DFT results

HSE06+D3(BJ)-ATM run on 2H-AlN finished: calculated Eg (direct) = 5.385 eV [experimental value: band gap = 6.2 eV (2H, direct)]